Mg2GeSe4 (#227)
functional: PET-MAD-S 1.6 (machine-learned potential)
lowest ω_opt(Γ) (< 0 if imaginary): 66.84 cm⁻¹

EuLiSF (P4/nmm)
functional: DFT-HSE06
ΔEf: -2.62 eV atom⁻¹

KMg4As3 (P4/mmm)
functional: PET-MAD-S 1.6+D3(BJ) (machine-learned potential)
K0: 30 GPa

LiSr2AuO4 (P4/mmm)
functional: DFT-HSE06
V/N: 13.9 Å³/atom

ordered ZnS0.6Se0.2Te0.2 (#160), (10-10) in-plane biaxial strain of +3%
functional: r²SCAN+SOC
E_strain: 14.68 meV per atom
mean in-plane stress (negative in compression): 3.481 GPa

NiRhPt4Al6 (#139)
functional: DFT-r2SCAN
ρ_calc: 10.92 g cm⁻³
mean nearest-neighbor separation: 2.547 Å
a-axis length: 4.038 Å
lattice parameter c: 20.58 Å
average distance from the Ni site to its 8 nearest neighbors: 2.553 Å

Cu2BeSiS3Se (#8)
functional: DFT-r2SCAN
remark: without LO-TO splitting
highest optical phonon frequency at Γ: 557 cm⁻¹

YAl2Ga2N5 (R3m)
functional: SevenNet-l3i5 (machine-learned potential)
lowest ω_opt(Γ) (< 0 if imaginary): 46.22 cm⁻¹

ordered Rb0.5K0.5TlCl2 (#10)
functional: r²SCAN0
computed VBM–CBM gap: 5.49 eV

MnGa (#198)
functional: DFT-HSE06
remark: doubtful
lowest ω_opt(Γ) (< 0 if imaginary): 20.96 cm⁻¹

BaAuSn (P63/mmc)
functional: DFT (LDA)
V/N: 29.8 Å³/atom

ordered Ca2PCl0.5I0.5 (#166)
functional: DFT-PBEsol
lowest ω_opt(Γ) (< 0 if imaginary): 53.69 cm⁻¹
average ε∞: 5.997
static refractive index n(0) averaged over directions: 2.449
double refraction (ne − no): -0.172

ordered Zn0.2Cd0.8S0.2Se0.8 (#44), [100]–[010] shear strain: +1.5%
functional: DFT-r2SCAN
lowest ω_opt(Γ) (< 0 if imaginary): 34.32 cm⁻¹

Zn2PN3 (#36), uniaxial strain ε = -2% along [100]
functional: DFT-PBEsol
E_strain: 3.590 meV per atom
stress along the uniaxial loading direction (positive for tension): -5.534 GPa

TaTi2W3 (P4/mmm)
functional: DFT-r2SCAN
V/N: 16.2 Å³/atom

ordered Sc0.75Al0.25N (#221), ε_biax = +4.5% in the (001) plane, all other strains zero
functional: rSCAN
computed VBM–CBM gap: 0.80 eV

Hf2TaWC4 (#65)
functional: PET-OMat-S (machine-learned potential)
ΔEf: -0.63 eV atom⁻¹

B4 MgSe, (10-10) in-plane biaxial strain of -3%
functional: r²SCAN+rVV10
V/N: 25.2 Å³/atom

PbZn3Se2Te2 (R3m)
functional: DFT (LDA)
remark: doubtful: it includes the strain energy of another functional's geometry
ΔEf: -0.36 eV atom⁻¹

Y3Sb2Te (#164)
functional: SG4
V/N: 28.4 Å³/atom

CdTlSbTe (R3m)
functional: DFT-PBEsol
V/N: 35.6 Å³/atom

HfTi2Zn3 (P-3m1)
functional: r²SCAN+D3(BJ)
average DOS within approximately ±0.2 eV of the Fermi level: 0.346 states/eV per atom

ordered Cd0.5Hg0.25Zn0.25Te (#6)
functional: PET-OMat-S (machine-learned potential)
ΔEf: -0.38 eV atom⁻¹

YMnNiGe2 (#22)
functional: DFT-r2SCAN
average DOS within approximately ±0.4 eV of the Fermi level: 0.406 states/eV per atom
spin polarization ratio near the Fermi energy: -4.91 %
largest on-site spin moment: 3.657 Bohr magnetons

CsSrInBr6 (#149)
functional: DFT-r2SCAN
lowest ω_opt(Γ) (< 0 if imaginary): 11.22 cm⁻¹
average ε∞: 2.673
static refractive index n(0) averaged over directions: 1.635
double refraction (ne − no): -0.077

CuGaSn2O6 (#146)
functional: DFT-PBEsol
lowest ω_opt(Γ) (< 0 if imaginary): 82.59 cm⁻¹

ordered In0.5Al0.5P0.5Sb0.5 (#25), pressure: 2 GPa
functional: AM05
computed VBM–CBM gap: 0.44 eV

V4WRu (#65)
functional: DFT-HSE06
remark: without LO-TO splitting
highest optical phonon frequency at Γ: 356 cm⁻¹

WPd2Ag (P4/mmm), +0.75% biaxial strain in the (001) plane
functional: EAM (force field)
lowest ω_opt(Γ) (< 0 if imaginary): 71.94 cm⁻¹

CsNaHgTe2 (#119)
functional: PET-OMat-S (machine-learned potential)
remark: without LO-TO splitting
highest optical phonon frequency at Γ: 185 cm⁻¹

ordered In0.25Ga0.5Al0.25As (#38)
functional: DFT-r2SCAN
V/N: 24.2 Å³/atom

CaLa2Zn (#99)
functional: DFT-PBEsol
elastic stiffness coefficient c13: 18.36 GPa
elastic stiffness coefficient c33: 43.61 GPa
elastic stiffness coefficient c44: 25.37 GPa
free-carrier plasma energy averaged over all directions: 3.742 eV
intraband plasma energy for polarisation parallel to the basal plane: 3.892 eV
c-axis Drude plasma frequency: 3.422 eV